Computed values

We ran DFT-PBE on ordered Hf₀.₂₅Ti₀.₇₅O₂ (Cm) (-0.5% (100) biaxial strain) (remark: doubtful) and found that its average electron effective mass is 2.35 m_0.
We ran DFT (LDA) on Mo1 S1 Se1 (P-6m2) (+1% (0001) biaxial strain) and found that its average electron effective mass is 0.58 m_0.